DFT results

Formula & Space group & Method & Elastic stiffness coefficient c$_{13}$ [GPa] & Elastic stiffness coefficient c$_{33}$ [GPa] & Elastic stiffness coefficient c$_{44}$ [GPa] & Isotropic Poisson ratio (VRH) & Polycrystalline P-wave velocity [km s⁻¹] & Transverse sound velocity v$_t$ of the polycrystalline aggregate [km s⁻¹] \\
\hline
Zn3SSeTe & P3m1 & GGA-PBE & 30.73 & 104.8 & 22.87 & 0.291 & 4.241 & 2.303 \\
CuZn2ScSe4 & I-42m & LDA & 64.22 & 94.62 & 24.52 & 0.378 & 4.330 & 1.916 \\